First-principles data

With r²SCAN, we obtain for IrInSn [F-43m] a magnetic moment per atom of 0.00 μB per atom.
With r2SCAN+rVV10, we obtain for Zr2CdC [P6_3/mmc] a magnetic moment per atom of 0.00 μB per atom.
Calculations on HfNb2B4 [Immm] with r²SCAN yield an E_form of -0.93 eV/atom.
With RPBE, we obtain for a (001)-oriented LaNiAl surface [C2/m] (remark: on (001), nearest to Al) a RPBE energy barrier for N2 dissociation from the molecularly adsorbed state of 0.06 eV and a final-state energy E_FS for N2 dissociation (adjacent fragments, RPBE) of -2.39 eV.
With PBEsol, we obtain for Al2O3: α-Al2O3 with 1 O and 1 H added, in charge state −1, structure 98107f an E_rel (start = 0) of -0.23 eV.
Calculations on the P dopant in Al6Ga30N36 with HSE06 multiphonon capture (equal parabolas, linear coupling) plus radiative capture yield a common logarithm of the hole capture coefficient C_h of -5.77 cm³/s.
Calculations on Ag2MnTeO6 [P-31c] with r2SCAN+U (remark: the magnetic order is undecided) yield a largest atomic magnetic moment of 2.66 Bohr magnetons, a μ_0M of 0.00 T and an energetic preference for ferromagnetism over the lowest-lying alternative ordering of 0.0 meV per magnetic atom.
With r2SCAN+rVV10, we obtain for ThSb2 [P4/nmm] a calculated density of 8.94 g cm⁻³, a decomposition energy ΔE_d (compound minus competing phases) of -65 meV/atom, a cohesive energy of 4.94 eV/atom and a density of states at the Fermi level of 0.34 per eV per atom.
Calculations on Zr3Si5 on silicon doped at 3 × 10²⁰ cm⁻³ with aluminum occupying 3/3 of the sites in plane 1 with PBEsol interface lineup with HSE06 bulk band edges including spin-orbit coupling yield an electron barrier height of 0.542 eV.
With DD-r2SCANH, we obtain for triclinic magnesium pyroborate a calculated VBM–CBM gap of 9.51 eV.
Calculations on NaN3 [R-3m] with HSE06+D3 yield a magnetic moment per atom of 0.00 μB per atom.
With HSE06, we obtain for ordered Na0.2Li0.8H [R-3m] a calculated direct band gap of 4.51 eV.
Calculations on a (0001)-oriented SrBi2O6 surface [P-31m] with band alignment in G0W0 (on r2SCAN's bands) yield an ionisation energy of the most stable surface (G₀W₀) of 6.77 eV and an E_vac − E_CBM (G_0W_0) of 3.65 eV.
With r2SCAN+rVV10, we obtain for Be4GaAsTe4 [R3m] an average volume per atom of 22.4 Å3/atom.
Calculations on Ba2BiNiO6 [Fm-3m] with r2SCAN+U yield a magnetic moment per atom of 0.10 μB per atom.
Calculations on a (100)-oriented NaNb3O3 surface [Pm-3m] with r²SCAN yield a specific surface energy of 1.15 J m-2.